First-principles data

Crystal  Space group  Method  Bulk modulus K [GPa]
K3 Nb1 O2 Se2  Fmm2  PBEsol  15
Hf5 Te6 Ti1  P6̄2m  PET-OMat-S (machine-learned potential)  102
Ba3 O12 Ta4  Im3̄m  PBEsol  203
As2 Cs1 In2 O1 Rb1  Cm  MACE-MPA-0 (machine-learned potential)  23
Au1 Ni1 Pd2  P4/mmm  PBEsol  197
ordered Ta₀.₆₂₅Nb₀.₃₇₅W  Cmm2  PBEsol  259
Hf2GaC  P63/mmc  PET-OMat-S (machine-learned potential)  133
Ca1 Cu1 Mg1  Pbcm  PBEsol  42
Mg5 S6 Sr1  C2/m  PET-OMAD-S (machine-learned potential)  68
Ge4 Sn3  C2/m  PET-MAD-S 1.6 (machine-learned potential)  50
Ag1 Y3 Zn2  P4/mmm  PET-OMAD-S (machine-learned potential)  62
Pt7Ag6  R-3m  PBEsol  178
Bi3 Sb1 Sc4  P2/c  PET-OMAD-S (machine-learned potential)  63
fluorite-type radium fluoride  -  r2SCAN  55
In2GaAlS6  C2/c  PET-OMAD-S (machine-learned potential)  31
Ga1 In1 Pd9 Ta1  I4/mmm  MACE-MPA-0 (machine-learned potential)  166